First-principles data

excess Bi atom in non-crystalline Mo₂C, relaxation started from the biggest holes in the network, averaged over sites; DFT-r2SCAN (remark: a learned potential made the glass); net Bader charge on Bi in the relaxed resting position: -0.17 e; volume assigned to bismuth at rest by Bader partitioning of the charge density: 21.5 Å^3; magnetic moment on Bi at its relaxed site: 0 μ_B; distance from Bi to its nearest neighbor at rest: 2.62 Å
NbB2 (space group P6/mmm), Bi migration by the vacancy mechanism, on Nb's site, paired with a vacancy of Nb; DFT-r2SCAN; Bader charge on Bi at the saddle point: 1.07 e; μ(Bi) at the transition state: 0 μ_B; relaxation volume ΔV_rel at the transition state: 14.3 Å^3; shortest Bi-B interatomic distance at the saddle point: 2.40 Å; shortest Bi-Nb interatomic distance at the saddle point: 3.00 Å
trigonal Ta₂C (tantalum hemicarbide) (space group #164), Bi-on-Ta substitution; DFT-r2SCAN; Bader charge on Bi: -0.23 e; local magnetic moment on Bi: 0 μ_B; V_rel: 6.9 Å^3; nearest Bi–C separation: 2.59 Å; nearest Bi–Ta separation: 2.80 Å
HfN (space group Fm-3m), Bi migration by the vacancy mechanism, on Hf's site, paired with a vacancy of Hf; DFT-r2SCAN; bismuth Bader net charge in the minimum-energy state: 1.48 e; magnetic moment of Bi in the lowest-energy state: 0 μ_B; ground-state relaxation volume: 7.0 Å^3; d_min(Bi-N) in the lowest-energy configuration: 2.24 Å
cubic TiC (titanium carbide) (space group #225), vacancy-mediated Bi diffusion, occupying the C lattice site, associated with a missing C atom; DFT-r2SCAN; bismuth Bader net charge in the minimum-energy state: -0.54 e; magnetic moment of Bi in the lowest-energy state: 0 μ_B; ground-state relaxation volume: 23.6 Å^3; d_min(Bi-Ti) in the lowest-energy configuration: 2.44 Å; d_min(Bi-C) in the lowest-energy configuration: 3.03 Å